methylated amorphous SiO2 (a model of SiOCH), with 2.8 Si-CH3 and 1.4 OH per nm², reaction OH* + nPrCOOH → C4H7O2* + H2O (nPrCOOH = butanoic acid), 1.45 nm² cell, gas at 10 Pa; transition-state theory on optB88-vdW//r2SCAN+rVV10 (remark: not checked against measurements; one patch of a glass that a learned potential made; the slab may have a lower form); Arrhenius activation energy for desorption of the gaseous product at 250 °C 0.31 eV; decadic logarithm of the rate constant for release of the gaseous product from the surface in s⁻¹ at 250 °C 11.7